Relaxed structures from a DFT study of In on Al's site near the interface of amorphous Al2O3 on amorphous InGaZnO4

They can include metastable forms and reference structures, such as a clean host or a free molecule. Learned potentials proposed many of the starting structures, and made any amorphous part.

A periodic cell (Al51Ga20In21O158Zn20), relaxed in r2SCAN:
270
Lattice="11 0 0 0 11 0 0 0 25.6374" pbc="T T T"
O 0.19 9.861 0.266
Ga 8.183 3.671 0.418
O 7.524 9.382 0.363
Zn 6.689 0.117 0.521
O 5.547 7.078 0.521
Zn 3.555 0.491 0.67
In 2.468 3.913 0.663
Ga 5.63 5.281 1.122
O 8.88 5.264 1.142
In 3.503 7.468 1.092
O 5.942 3.268 1.238
In 10.87 6.079 1.159
O 1.31 7.702 1.178
In 9.36 9.041 1.167
O 3.777 5.335 1.47
O 3.285 9.713 1.527
O 3.061 2.135 1.677
O 9.02 2.582 1.691
Zn 10.91 2.799 1.737
O 0.386 0.877 1.827
Zn 1.417 9.623 1.851
O 5.561 0.284 2.145
O 0.852 4.418 2.22
Ga 5.77 2.045 2.555
O 9.666 7.446 2.586
O 8.839 10.458 2.688
O 6.38 5.591 2.895
Zn 8.427 5.742 2.998
O 4.348 7.697 3.083
Ga 10.404 0.228 3.231
In 4.32 9.859 3.396
Ga 2.867 1.958 3.472
Zn 8.799 2.768 3.596
O 0.448 9.652 3.563
O 1.133 6.668 3.735
O 7.108 1.91 3.825
O 4.61 2.647 3.9
Zn 5.01 4.662 3.998
Ga 1.357 4.829 3.994
Ga 10.791 7.896 3.997
O 2.951 0.288 4.165
O 9.305 4.466 4.286
Zn 2.954 7.078 4.301
In 6.084 7.34 4.315
O 1.644 2.951 4.368
O 6.083 9.417 4.406
In 7.528 10.866 4.359
O 10.076 1.403 4.604
O 3.223 5.137 4.597
O 7.961 6.895 5.073
Zn 1.673 10.1 5.057
O 3.048 8.782 5.168
Ga 5.746 2.356 5.506
O 6.212 4.163 5.527
Zn 0.106 2.858 5.658
O 10.717 8.047 5.795
O 8.852 10.063 5.76
O 0.829 4.826 5.899
In 8.282 4.972 5.995
O 6.711 0.921 6.09
O 5.104 6.783 6.125
In 2.787 3.978 6.37
O 4.151 2.269 6.568
In 8.755 8.186 6.716
In 9.876 0.481 6.835
Zn 0.334 6.46 6.757
O 0.935 10.687 6.762
In 3.965 8.263 6.969
Zn 2.771 0.856 7.083
O 9.73 2.595 7.111
O 1.499 2.466 7.179
Zn 5.654 5.346 7.369
O 9.448 6.218 7.418
O 4.23 10.357 7.364
O 1.828 7.583 7.612
O 7.42 4.419 7.824
O 7.029 8.774 7.827
In 6.42 10.806 7.791
Ga 0.87 9.178 7.861
O 3.996 4.471 8.014
O 8.444 0.385 8.433
In 8.064 2.552 8.548
Ga 4.386 2.682 8.524
O 10.161 8.9 8.502
O 6.051 1.877 8.663
In 0.249 3.072 8.777
Zn 8.523 5.526 9.046
O 3.328 1.142 9.092
O 4.231 8.288 9.093
O 5.943 6.077 9.274
O 1.968 9.714 9.335
Ga 3.887 10.18 9.261
O 10.915 1.074 9.389
Zn 2.271 7.569 9.583
O 9.458 3.848 9.653
In 6.33 8.116 9.671
O 5.67 10.401 9.94
Zn 1.623 0.516 9.978
O 1.688 3.934 9.984
Ga 9.993 7.951 10.106
O 8.326 7.092 10.235
Ga 4.7 5.256 10.324
In 9.36 0.196 10.431
O 4.526 3.391 10.38
O 0.49 6.964 10.4
Zn 6.003 1.402 10.573
O 7.942 1.732 10.684
O 3.203 6.368 10.766
Ga 2.852 3.02 11.168
O 9.743 9.374 11.319
O 2.136 1.399 11.582
In 1.224 5.368 11.587
In 9.178 3.056 11.693
O 3.446 9.326 11.761
O 5.428 5.901 12.011
Zn 7.506 6.375 11.973
Ga 4.25 7.481 11.957
O 5.959 8.426 11.978
O 0.008 3.685 12.239
Zn 5.095 10.31 12.241
O 5.16 1.228 12.261
O 8.113 4.653 12.427
O 10.087 1.03 12.501
O 2.814 4.21 12.552
Ga 0.903 1.262 12.907
Ga 9.835 8.959 13.135
Ga 2.333 9.125 13.246
O 8.348 7.771 13.284
Zn 4.35 4.875 13.419
O 0.583 8.309 13.39
O 3.271 7.363 13.486
O 0.568 5.663 13.617
Ga 5.946 2.037 13.66
O 7.806 2.208 13.731
Ga 6.727 8.477 13.783
O 1.564 10.774 13.782
O 5.882 3.84 14.005
Al 0.112 4.016 14.025
O 6.293 10.23 14.027
Al 7.748 4.088 14.051
O 0.909 2.432 14.279
Al 0.67 7.035 14.632
O 9.561 10.008 14.614
In 9.317 1.112 14.743
O 9.465 3.811 14.763
O 7.474 5.607 15.037
O 3.153 9.276 15.046
O 5.741 7.648 15.22
O 4.144 5.737 15.335
Al 3.655 7.552 15.303
O 5.349 1.487 15.358
Al 1.985 10.505 15.51
O 10.26 7.337 15.636
Al 6.197 10.963 15.633
O 3.098 3.433 15.744
O 1.998 6.811 15.726
Al 5.838 5.761 15.821
O 0.7 4.271 15.947
Al 1.446 2.523 16.005
Al 2.466 5.076 16.036
Al 8.687 6.571 15.962
O 7.84 0.321 16.191
O 2.324 1.025 16.236
Al 9.867 9.078 16.163
Al 4.637 2.827 16.349
O 8.183 8.304 16.292
O 0.568 9.732 16.29
O 10.586 1.886 16.439
Al 9.888 3.606 16.565
O 5.79 4.16 16.742
O 5.528 9.805 16.765
Al 6.52 8.299 16.881
O 8.149 2.836 17.046
O 9.026 5.201 17.076
O 3.974 7.707 17.329
O 6.693 6.45 17.354
Al 7.386 4.352 17.468
Al 7.904 1.22 17.708
O 2.8 10.252 17.723
O 2.491 5.211 17.808
O 4.327 2.048 17.883
Al 4.236 9.361 17.891
O 1.573 2.592 17.994
Al 1.089 9.661 17.983
Al 2.71 1.127 18.083
Al 2.74 6.87 18.333
O 10.126 9.17 18.305
O 10.4 3.573 18.405
Al 10.903 1.804 18.547
O 1.388 8.01 18.488
O 6.493 0.686 18.628
O 9.323 0.875 18.68
Al 1.195 4.285 18.67
O 6.741 8.621 18.682
O 0.832 0.205 18.798
O 0.203 5.809 18.979
Al 7.251 6.965 19.027
Al 9.524 5.061 19.093
Al 10.693 7.539 19.074
O 7.737 4.519 19.177
O 8.973 6.859 19.156
Al 5.132 1.672 19.446
O 4.578 9.551 19.639
Al 9.495 10.357 19.573
O 3.328 1.057 19.845
Al 6.366 10.104 19.82
O 3.362 6.548 19.958
O 6.198 6.226 20.226
O 0.382 1.929 20.368
O 1.81 4.128 20.393
O 5.915 3.009 20.484
O 8.014 10.284 20.463
Al 6.725 4.584 20.625
Al 0.932 0.239 20.676
O 10.873 7.856 20.81
O 2.088 9.844 20.836
O 5.573 0.561 20.873
O 9.726 4.827 20.867
Al 3.75 10.655 20.868
Al 2.522 5.54 21.113
In 4.918 7.574 21.124
O 10.411 10.42 21.053
Al 10.626 6.226 21.54
O 6.253 9.033 21.511
Al 1.12 2.94 21.552
Al 1.488 8.325 21.753
Al 6.502 1.841 21.893
O 1.306 6.392 22.012
O 3.221 7.986 22.21
Al 7.641 9.843 22.151
O 8.245 2.392 22.271
O 7.368 4.846 22.278
Al 9.106 4.142 22.441
O 0.947 0.53 22.495
O 2.546 2.491 22.616
O 3.442 5.088 22.55
O 10.983 3.619 22.695
O 3.829 10.987 22.676
Al 10.561 10.331 22.881
O 6.946 0.286 23.025
O 9.665 6.099 22.995
O 9.018 9.181 23.037
O 5.473 2.691 23.108
Al 3.88 3.498 23.149
O 5.267 6.615 23.224
Al 2.415 0.827 23.324
O 0.685 8.923 23.31
Al 3.533 6.774 23.445
Al 6.694 5.737 23.669
Al 5.274 10.823 23.707
Al 9.201 7.554 23.821
Al 8.61 1.73 23.905
O 9.95 0.566 24.198
O 7.566 7.164 24.286
O 9.21 3.553 24.368
Al 0.011 3.773 24.429
O 5.374 9.297 24.423
O 2.614 7.442 24.753
O 3.963 3.511 24.887
O 2.088 0.438 24.971
Al 5.666 2.743 25.026
O 6.568 4.593 25.049
Al 0.958 8.288 25.028
O 5.076 0.94 25.106
O 7.407 1.945 25.203
O 0.908 5.04 25.222
Al 6.44 8.219 25.187
O 10.218 7.614 25.262
O 0.547 2.482 25.467
Al 0.398 0.672 25.57

A periodic cell (Al51Ga20In21O158Zn20), relaxed in HSE06:
270
Lattice="11 0 0 0 11 0 0 0 25.6374" pbc="T T T"
O 7.52 9.438 0.264
O 0.201 9.883 0.267
Ga 8.212 3.716 0.38
In 2.516 3.917 0.522
O 5.543 7.158 0.484
Zn 6.832 0.213 0.642
Zn 3.501 0.52 0.663
Ga 5.629 5.312 1.043
O 8.874 5.315 1.113
In 10.868 6.09 1.127
In 9.353 9.05 1.095
O 5.894 3.255 1.188
In 3.474 7.473 1.153
O 1.297 7.682 1.16
O 3.78 5.357 1.334
O 3.284 9.795 1.609
O 3.056 2.182 1.653
O 9.052 2.657 1.667
Zn 10.956 2.846 1.692
O 0.371 0.914 1.773
Zn 1.41 9.634 1.85
O 0.87 4.474 2.188
O 5.757 0.291 2.318
O 9.628 7.503 2.547
O 8.777 10.535 2.527
Ga 5.78 2.106 2.566
O 6.331 5.616 2.833
Zn 8.393 5.795 2.971
Ga 10.34 0.26 3.131
O 4.273 7.697 3.095
Ga 2.833 2.009 3.452
O 0.385 9.698 3.527
In 4.244 9.881 3.475
Zn 8.824 2.842 3.57
O 7.124 2.04 3.831
O 1.079 6.708 3.751
O 4.584 2.674 3.882
Zn 4.986 4.68 3.969
Ga 1.338 4.865 3.975
Ga 10.738 7.941 3.965
O 2.894 0.348 4.173
In 7.366 10.905 4.166
O 1.599 2.995 4.338
O 9.281 4.545 4.279
Zn 2.89 7.099 4.337
In 6.001 7.335 4.309
O 6.006 9.39 4.407
O 10.086 1.438 4.515
O 3.201 5.158 4.58
O 7.876 6.901 5.025
O 2.971 8.831 5.15
Zn 1.593 10.161 5.056
Ga 5.711 2.413 5.501
O 6.172 4.22 5.516
O 8.734 10.069 5.535
Zn 0.132 2.941 5.69
O 10.613 8.098 5.758
O 0.853 4.899 5.907
O 6.573 0.884 5.962
In 8.243 5.01 5.978
O 5.025 6.837 6.126
In 2.789 4.044 6.397
In 9.768 0.529 6.526
O 4.149 2.339 6.587
In 8.65 8.228 6.593
Zn 0.278 6.537 6.739
O 0.81 10.731 6.742
In 3.872 8.309 6.958
Zn 2.769 0.941 7.105
O 9.738 2.596 7.055
O 1.505 2.526 7.187
O 4.163 10.399 7.311
Zn 5.633 5.402 7.385
O 9.385 6.307 7.384
O 1.732 7.699 7.624
In 6.379 10.827 7.692
O 7.426 4.429 7.797
O 7.048 8.815 7.813
Ga 0.818 9.309 7.94
O 3.995 4.503 8.017
O 8.442 0.419 8.183
In 8.1 2.561 8.528
Ga 4.426 2.725 8.565
O 6.093 1.897 8.664
O 10.133 9.066 8.672
In 0.256 3.033 8.816
Zn 8.55 5.517 9.03
O 4.208 8.337 9.043
O 3.349 1.175 9.109
Ga 3.896 10.231 9.209
O 5.928 6.122 9.271
O 1.984 9.779 9.357
O 10.967 1.109 9.552
O 9.453 3.807 9.637
Zn 2.264 7.611 9.592
In 6.309 8.146 9.658
O 5.71 10.393 9.802
O 1.685 3.919 10.002
In 9.378 10.94 10.027
Zn 1.677 0.535 10.12
O 8.334 7.069 10.236
Ga 9.992 7.921 10.175
O 4.528 3.443 10.377
Ga 4.713 5.3 10.362
O 0.496 6.945 10.401
Zn 6.149 1.258 10.563
O 8.101 1.522 10.603
O 3.233 6.432 10.765
Ga 2.873 3.044 11.189
O 9.753 9.383 11.34
In 1.211 5.35 11.6
O 2.2 1.429 11.694
In 9.227 2.858 11.738
O 3.414 9.352 11.842
O 5.926 8.483 11.947
O 5.462 5.936 12.022
Zn 7.561 6.282 11.981
Ga 4.251 7.517 11.982
O 5.258 1.225 12.238
O 10.989 3.7 12.24
O 8.135 4.525 12.381
Zn 5.011 10.336 12.404
O 2.854 4.281 12.517
O 10.156 1.091 12.782
Ga 0.979 1.266 13.046
Ga 9.825 8.954 13.148
O 8.331 7.761 13.234
Ga 2.321 9.107 13.331
Zn 4.371 4.91 13.44
O 0.577 8.292 13.43
O 3.3 7.349 13.519
O 0.593 5.645 13.633
Ga 5.955 2.05 13.682
O 7.805 2.184 13.758
Ga 6.717 8.449 13.756
O 1.602 10.761 13.894
O 5.9 3.852 14.015
Al 0.122 4.005 14.027
Al 7.788 4.054 14.042
O 6.259 10.191 14.056
O 1.079 2.543 14.306
O 9.532 9.953 14.637
Al 0.676 7 14.663
In 9.322 1.075 14.783
O 9.494 3.791 14.784
O 7.512 5.58 15.018
O 3.164 9.234 15.098
O 5.774 7.612 15.214
Al 3.68 7.514 15.337
O 5.345 1.466 15.364
O 4.171 5.712 15.365
O 10.249 7.278 15.642
Al 2.021 10.462 15.631
O 2.014 6.779 15.746
Al 6.192 10.938 15.654
O 3.129 3.427 15.825
Al 5.878 5.693 15.812
O 0.714 4.273 16.043
Al 8.674 6.525 16.02
Al 1.475 2.532 16.052
Al 2.488 5.058 16.09
Al 9.875 9.014 16.137
O 7.832 0.299 16.198
O 2.332 1.021 16.285
O 8.207 8.269 16.338
O 0.546 9.692 16.331
O 10.611 1.872 16.43
Al 4.648 2.783 16.405
Al 9.91 3.583 16.59
O 5.821 4.109 16.763
O 5.537 9.765 16.774
Al 6.527 8.254 16.884
O 8.165 2.782 17.09
O 9.012 5.149 17.114
O 6.731 6.406 17.332
O 3.988 7.671 17.335
Al 7.401 4.285 17.521
Al 7.911 1.166 17.73
O 2.781 10.195 17.686
O 4.346 1.979 17.926
O 2.53 5.2 17.859
Al 4.234 9.325 17.885
O 1.583 2.578 18.036
Al 1.055 9.617 18.028
Al 2.697 1.089 18.125
Al 2.737 6.866 18.346
O 10.387 3.53 18.436
O 10.167 9.125 18.409
O 1.385 7.975 18.504
O 6.51 0.594 18.643
Al 10.914 1.784 18.559
O 9.346 0.825 18.681
Al 1.177 4.283 18.652
O 6.744 8.549 18.683
O 0.874 0.201 18.794
O 0.179 5.775 18.914
Al 7.267 6.893 19.026
Al 9.519 5.037 19.131
O 7.717 4.502 19.233
O 8.981 6.835 19.209
Al 10.714 7.482 19.151
Al 5.151 1.547 19.472
O 4.58 9.491 19.627
Al 9.494 10.322 19.585
Al 6.369 10.001 19.818
O 3.357 0.966 19.877
O 3.318 6.628 19.991
O 6.165 6.159 20.175
O 0.38 1.883 20.387
O 1.748 4.153 20.39
O 6.017 2.841 20.478
O 8.015 10.241 20.466
Al 6.591 4.515 20.649
Al 0.936 0.2 20.673
O 2.057 9.802 20.803
O 5.6 0.426 20.905
O 9.788 4.807 20.89
O 0.029 7.673 20.896
Al 3.74 10.532 20.898
O 10.422 10.356 21.05
Al 2.759 5.397 21.107
In 4.913 7.445 21.104
Al 1.122 2.935 21.52
O 6.308 8.88 21.493
Al 10.881 6.041 21.64
O 4.151 4.651 21.821
Al 1.593 8.248 21.77
Al 6.594 1.711 21.854
O 1.597 6.276 22.106
Al 7.664 9.742 22.124
O 3.377 8.316 22.201
O 8.282 2.355 22.286
O 7.329 4.834 22.281
Al 9.089 4.152 22.423
O 0.953 0.475 22.495
O 2.537 2.491 22.594
O 0.013 3.632 22.679
O 3.837 10.996 22.72
Al 10.588 10.272 22.86
O 7.002 0.167 23.042
Al 4.035 3.369 22.954
O 9.782 6.016 23.037
O 9.057 9.125 23.015
O 5.543 2.417 23.132
Al 2.405 0.845 23.306
O 5.162 6.673 23.276
O 0.709 8.873 23.299
Al 6.608 5.756 23.631
Al 4.077 7.984 23.743
Al 5.319 10.897 23.699
Al 9.253 7.497 23.772
Al 8.663 1.736 23.915
O 9.975 0.549 24.203
O 7.573 7.161 24.21
O 5.305 9.202 24.274
O 9.232 3.553 24.358
Al 0.03 3.821 24.396
O 4.002 3.466 24.729
O 2.764 7.98 24.855
O 2.085 0.461 24.955
Al 5.673 2.681 25.015
O 6.566 4.625 25.036
Al 0.976 8.379 25.039
O 5.139 0.837 25.212
O 7.444 1.945 25.209
O 0.936 5.075 25.197
O 10.216 7.646 25.248
Al 6.51 8.229 25.158
O 0.577 2.521 25.422
Al 0.395 0.703 25.533

A periodic cell (Al51Ga20In21O158Zn20, charge -1, net moment 1 μB), relaxed in HSE06:
270
Lattice="11 0 0 0 11 0 0 0 25.6374" pbc="T T T"
O 7.525 9.445 0.246
O 0.207 9.887 0.25
Ga 8.21 3.726 0.378
In 2.511 3.92 0.521
O 5.538 7.157 0.466
Zn 6.85 0.222 0.655
Zn 3.511 0.522 0.673
Ga 5.625 5.312 1.041
O 8.868 5.327 1.101
In 10.867 6.095 1.134
In 9.356 9.056 1.093
O 5.886 3.255 1.175
In 3.468 7.477 1.154
O 1.294 7.687 1.15
O 3.776 5.363 1.315
O 3.055 2.186 1.648
O 3.282 9.791 1.598
O 9.053 2.665 1.653
Zn 10.957 2.847 1.7
O 0.367 0.914 1.765
Zn 1.407 9.638 1.85
O 0.88 4.476 2.172
O 5.739 0.299 2.298
O 9.63 7.508 2.538
O 8.766 10.554 2.496
Ga 5.767 2.113 2.562
O 6.328 5.61 2.818
Zn 8.389 5.805 2.972
Ga 10.331 0.261 3.126
O 4.267 7.694 3.09
Ga 2.825 2.015 3.451
O 0.377 9.701 3.519
In 4.234 9.88 3.475
Zn 8.821 2.845 3.564
O 1.077 6.71 3.73
O 7.119 2.045 3.813
O 4.575 2.681 3.879
Zn 4.985 4.689 3.974
Ga 1.331 4.868 3.972
Ga 10.735 7.941 3.966
O 2.882 0.35 4.159
In 7.361 10.912 4.16
O 1.574 2.997 4.316
O 9.295 4.548 4.263
Zn 2.886 7.1 4.34
In 6 7.337 4.309
O 6.005 9.393 4.387
O 10.076 1.447 4.5
O 3.196 5.159 4.578
O 7.885 6.895 5.002
O 2.968 8.836 5.146
Zn 1.585 10.165 5.058
Ga 5.7 2.42 5.501
O 6.173 4.222 5.511
O 8.739 10.07 5.508
Zn 0.128 2.955 5.687
O 10.62 8.104 5.758
O 6.553 0.884 5.948
O 0.853 4.912 5.901
In 8.257 5.005 5.972
O 5.024 6.839 6.126
In 2.787 4.073 6.416
In 9.766 0.535 6.509
O 4.138 2.356 6.59
In 8.642 8.23 6.574
O 0.817 10.744 6.75
Zn 0.275 6.543 6.751
O 9.732 2.612 7.048
In 3.867 8.313 6.961
Zn 2.754 0.949 7.102
O 1.501 2.545 7.186
O 4.158 10.406 7.318
Zn 5.643 5.409 7.382
O 9.383 6.314 7.383
O 1.732 7.702 7.634
In 6.366 10.835 7.689
O 7.422 4.435 7.793
O 7.042 8.826 7.804
Ga 0.818 9.316 7.944
O 4.003 4.517 8.04
O 8.432 0.429 8.165
In 8.095 2.566 8.519
Ga 4.42 2.727 8.565
O 6.084 1.897 8.66
O 10.135 9.078 8.691
In 0.248 3.048 8.809
Zn 8.543 5.526 9.023
O 3.333 1.19 9.111
O 4.204 8.342 9.053
Ga 3.886 10.239 9.214
O 5.939 6.128 9.275
O 1.979 9.788 9.37
O 10.942 1.144 9.6
O 9.444 3.816 9.642
Zn 2.267 7.617 9.6
In 6.315 8.156 9.65
O 5.689 10.403 9.83
O 1.688 3.917 10.009
In 9.363 10.922 10.001
Zn 1.659 0.549 10.116
Ga 9.997 7.921 10.186
Ga 4.713 5.298 10.345
O 8.34 7.067 10.251
O 4.535 3.44 10.387
O 0.507 6.951 10.423
Zn 6.145 1.272 10.564
O 8.096 1.517 10.605
O 3.234 6.425 10.771
Ga 2.877 3.038 11.189
O 9.762 9.383 11.356
In 1.223 5.349 11.601
O 2.203 1.424 11.703
In 9.239 2.858 11.708
O 3.415 9.341 11.851
O 5.463 5.928 12.021
Zn 7.561 6.268 11.971
Ga 4.253 7.51 11.984
O 5.925 8.478 11.969
O 5.257 1.225 12.249
O 10.989 3.704 12.24
O 8.139 4.511 12.392
Zn 5.031 10.329 12.369
O 2.853 4.267 12.529
O 10.157 1.107 12.807
Ga 0.982 1.268 13.051
Ga 9.825 8.942 13.151
O 8.335 7.743 13.255
Ga 2.324 9.103 13.335
Zn 4.378 4.904 13.427
O 0.583 8.287 13.449
O 3.304 7.34 13.527
Ga 5.952 2.045 13.692
O 0.609 5.635 13.65
O 7.798 2.178 13.794
Ga 6.718 8.442 13.756
O 1.601 10.759 13.901
O 5.897 3.849 14.031
Al 0.119 3.998 14.017
Al 7.793 4.041 14.049
O 6.271 10.187 14.063
O 1.081 2.545 14.317
O 9.534 9.944 14.642
Al 0.685 6.993 14.674
In 9.323 1.067 14.787
O 9.504 3.794 14.795
O 7.515 5.564 15.031
O 3.162 9.227 15.109
O 5.776 7.602 15.222
Al 3.684 7.506 15.339
O 5.346 1.457 15.378
O 4.171 5.703 15.373
Al 2.017 10.457 15.632
O 10.256 7.269 15.652
Al 6.2 10.931 15.656
O 3.131 3.417 15.836
Al 5.878 5.679 15.811
O 2.018 6.774 15.763
Al 8.68 6.516 16.019
Al 1.475 2.528 16.061
O 0.72 4.267 16.08
Al 2.495 5.051 16.097
Al 9.876 9.006 16.136
O 7.839 0.289 16.209
O 2.328 1.013 16.294
O 8.211 8.257 16.347
O 0.544 9.688 16.34
O 10.614 1.867 16.443
Al 4.651 2.775 16.412
Al 9.917 3.581 16.596
O 5.819 4.101 16.775
O 5.542 9.759 16.777
Al 6.527 8.243 16.883
O 8.167 2.78 17.097
O 9.016 5.146 17.123
O 6.73 6.395 17.338
O 3.995 7.667 17.341
Al 7.403 4.285 17.524
Al 7.914 1.163 17.734
O 2.784 10.19 17.697
O 4.344 1.97 17.933
O 2.542 5.194 17.868
Al 4.237 9.322 17.886
O 1.586 2.571 18.046
Al 1.057 9.612 18.035
Al 2.696 1.081 18.132
Al 2.74 6.864 18.344
O 10.387 3.525 18.445
O 10.171 9.121 18.421
O 1.387 7.97 18.506
O 6.512 0.589 18.645
Al 10.915 1.78 18.561
Al 1.176 4.281 18.641
O 9.347 0.823 18.688
O 6.746 8.543 18.684
O 0.874 0.198 18.798
O 0.177 5.772 18.902
Al 7.268 6.887 19.027
Al 9.52 5.034 19.132
O 7.718 4.498 19.238
O 8.981 6.832 19.217
Al 10.715 7.477 19.154
Al 5.152 1.539 19.476
O 4.583 9.486 19.629
Al 9.497 10.32 19.591
Al 6.371 9.993 19.819
O 3.356 0.959 19.884
O 3.316 6.631 19.992
O 6.16 6.152 20.171
O 0.38 1.879 20.392
O 1.743 4.155 20.385
O 6.02 2.833 20.475
O 8.017 10.24 20.468
Al 6.586 4.509 20.65
Al 0.94 0.198 20.677
O 2.056 9.795 20.799
O 5.602 0.419 20.904
O 9.792 4.806 20.89
O 0.035 7.663 20.897
Al 3.74 10.523 20.902
Al 2.76 5.394 21.101
In 4.915 7.439 21.106
O 10.425 10.355 21.054
Al 1.123 2.937 21.518
O 6.317 8.87 21.485
Al 10.887 6.034 21.647
O 4.154 4.642 21.805
Al 1.597 8.245 21.772
Al 6.596 1.705 21.855
O 1.605 6.272 22.108
Al 7.665 9.739 22.126
O 3.382 8.323 22.199
O 8.284 2.353 22.282
O 7.328 4.835 22.276
Al 9.088 4.154 22.424
O 0.962 0.47 22.496
O 2.54 2.491 22.584
O 0.02 3.641 22.677
O 3.839 10.996 22.719
Al 4.037 3.369 22.95
Al 10.591 10.272 22.865
O 6.998 0.163 23.035
O 9.778 6.017 23.034
O 9.059 9.124 23.012
O 5.545 2.418 23.125
Al 2.411 0.849 23.308
O 5.157 6.665 23.259
O 0.711 8.87 23.293
Al 6.606 5.756 23.628
Al 4.079 7.978 23.743
Al 5.32 10.894 23.703
Al 9.251 7.497 23.772
Al 8.67 1.744 23.915
O 9.978 0.553 24.194
O 7.568 7.165 24.198
O 9.231 3.559 24.346
O 5.308 9.197 24.264
Al 0.029 3.828 24.396
O 3.998 3.467 24.72
O 2.763 7.975 24.846
O 2.093 0.473 24.956
Al 5.671 2.679 25.013
O 6.564 4.624 25.026
Al 0.976 8.378 25.038
O 5.14 0.839 25.205
O 7.445 1.947 25.2
O 0.933 5.085 25.188
O 10.216 7.649 25.241
Al 6.513 8.233 25.158
O 0.573 2.524 25.415
Al 0.402 0.707 25.535
